{"formula": "Ni-Al compound NiAl₂", "sg": "Immm, #71", "case": "(100) facet, 6.2 Å thick layer", "xc": "hybrid DFT (HSE06)", "calculated E_gap [eV]": 0.00}
{"formula": "LaCo2SiN", "sg": "Cmcm", "xc": "hybrid DFT (HSE06)", "calculated E_gap [eV]": 0.00}
{"formula": "Cu-Al compound CuAl₄", "sg": "I4/mmm, #139", "xc": "DFT (LDA)", "near-Fermi-level density of states (DOS, window half-width ≈ 0.2 eV) [states/eV per atom]": 0.343}
{"formula": "W-Ir compound WIr₈", "sg": "I4/mmm, #139", "case": "(001) facet, 7.7 Å thick layer", "xc": "hybrid DFT (HSE06)", "vacuum work function [eV]": 5.47}
{"formula": "Ti₈GaC₄ (titanium gallium carbide)", "sg": "I4/m, #87", "xc": "DFT (PBEsol)", "E_f [eV atom⁻¹]": -0.74}
{"formula": "tellurium trioxide", "sg": "R3̄c, #167", "case": "point defect In_Te, 1/8 substitution", "xc": "PET-OMat-S+D3(BJ) (machine-learned potential)", "substitution energy E_sub [eV]": 3.61}
{"formula": "Pd3Au2In2Sn", "sg": "R3m", "xc": "PET-OMAD-S (machine-learned potential)", "remark": "without LO-TO splitting", "highest Γ-point phonon frequency [cm^-1]": 208}
{"formula": "Cs₂Ca₂PAs", "sg": "P4mm, #99", "case": "point defect Ag_Ca, 1/8 substitution", "xc": "hybrid DFT (HSE06)", "calculated widest band gap in the vicinity of the Fermi level [eV]": 1.304, "calculated occupied-unoccupied gap [eV]": 0.371, "total spin moment m_s of the cell [Bohr magnetons]": 1, "largest local spin magnetic moment μ_spin [Bohr magnetons]": 0.142}